Ba2MgIn3 (space group Cm) was studied in anisotropic Eliashberg theory in r²SCAN, where its superconducting temperature by anisotropic Eliashberg theory in r2SCAN, with any correction for spin-orbit coupling equals 0.1 K.
orthorhombic Sc4Sb3Se (space group Cmmm) was studied in r²SCAN+rVV10, where its shear modulus equals 47 GPa and its Young's modulus equals 116 GPa.
monoclinic AgGaTeSe (space group Cc) was studied in r²SCAN+rVV10, where its density equals 5.86 g/cm³, its energy above competing phases equals 12 meV/atom and its cohesive energy equals 3.25 eV/atom.
Within r2SCAN, cubic Hg3BeTe4 (space group P-43m) is found to have an electronic permittivity of 11.57.
hexagonal Ba3Ga2Al3 (space group P63/mmc) was studied in r2SCAN, where its logarithmic mean energy of the phonons that couple in r2SCAN equals 11.6 meV, its London penetration depth without defects in r2SCAN equals 93 nm, its coherence length without defects in r2SCAN equals 177 nm, its spread of the superconducting gap over the Fermi surface in r2SCAN equals 22 % and its product of λ and the phonons' mean square energy in r2SCAN equals 160 meV².
tetragonal Tl2SeBr4 (space group I4/mmm) (gap: HSE06, wavelength: 589, thickness: 500) was studied in r²SCAN with independent particles and HSE06's gap, where its spread of the onset of absorption between polarisations equals 0.73 eV, its absorption coefficient at 589 nm equals 0.00 per μm, its limiting solar efficiency of a film 500 nm thick equals 2.4 % and its electronic permittivity by independent particles equals 5.07.
Within AMSET (on HSE06's bands), monoclinic NaSbP2S6 (space group P21) is found to have a mobility of electrons in the photodiode of 1.9 cm²/(V s) and a mobility of holes in the photodiode of 3.3 cm²/(V s).
Within r2SCAN, cubic Ca3Al (space group Pm-3m) is found to have a spin polarisation of the current, negative for the minority spin of -48 %, a lowest plasma frequency of any direction of 2.83 eV, a highest plasma frequency of any direction of 2.83 eV, a resistivity times mean free path of 22.5 10⁻¹⁶ Ω m², a resistivity times mean free path, along the best axis of 22.5 10⁻¹⁶ Ω m² and a resistivity times mean free path, along the worst axis of 22.5 10⁻¹⁶ Ω m².
orthorhombic In2TiO5 (indium titanate) (space group Pnma) was studied in DD-r²SCANH with spin-orbit coupling, where its calculated band gap equals 4.4 eV.
Within r2SCAN, CeCoZn2 (space group Cmcm) (remark: the magnetic order is undecided) is found to have a magnetic moment of 0.0 μB per atom.
tetragonal Sr2CuO4 (space group I4/mmm) was studied in r2SCAN, where its bulk modulus equals 121 GPa.
rhombohedral MgPt3Ga3 (space group R3m) was studied in r2SCAN, where its magnetic moment equals 0.0 μB per atom.